DFT results

## intermetallic Ti$_{3}$Fe$_{2}$Ru [P4/mmm, tetragonal]
r2SCAN results
interband ε$_{2}$ at 0.5 eV: 53
interband ε$_{2}$ at 0.75 eV: 28
interband ε$_{2}$ at 1 eV: 28
interband ε$_{2}$ at 1.25 eV: 26
interband ε$_{2}$ at 1.5 eV: 29
interband ε$_{2}$ at 2 eV: 32

## intermetallic Mg$_{2}$Zn$_{16}$Ga [R3m, rhombohedral]
r2SCAN results
interband ε$_{2}$ at 3 eV: 11
interband ε$_{2}$ at 5 eV: 2.0

## intermetallic Ti$_{4}$Rh$_{5}$Ga [P4/mmm, tetragonal]
r2SCAN results
interband ε$_{2}$ at 0.5 eV: 58
interband ε$_{2}$ at 0.75 eV: 37
interband ε$_{2}$ at 1 eV: 26
interband ε$_{2}$ at 1.25 eV: 20
interband ε$_{2}$ at 1.5 eV: 18
interband ε$_{2}$ at 2 eV: 13

## MoWTeSe$_{2}$S [P3m1, trigonal]
r²SCAN+rVV10 results
interband ε$_{2}$ at 3 eV: 15
interband ε$_{2}$ at 5 eV: 14